{"compound": "Cu(C2H5)_ads on copper (111)", "method": "rev-vdW-DF2", "shortest adsorbate-surface Cu-Cu bond length [Å]": 2.40, "length of the Cu–C bond in the adsorbed state [Å]": 1.94, "length of the longest C-H bond within the adsorbed species [Å]": 1.11, "d(C–C) in the adsorbate [Å]": 1.52}
{"compound": "Cu(acac)2 adsorbed on Al-terminated θ-CuAl2(001) precovered with 3.8 CH3 per nm²", "system": "1.83 nm² cell, acac: acetylacetonate", "method": "rev-vdW-DF2", "remark": "the surface itself rearranges; it may split as it lands; the search may have missed a lower arrangement of the layer", "shortest adsorbate-surface Cu-Cu bond length [Å]": 2.41, "shortest Cu–Al bond length between adsorbate and surface [Å]": 2.48, "shortest C–Al bond length between adsorbate and surface [Å]": 2.11, "shortest O–Al bond length between adsorbate and surface [Å]": 1.83, "maximum C–C bond distance in the adsorbate [Å]": 1.52, "length of the longest C-O bond within the adsorbed species [Å]": 1.52}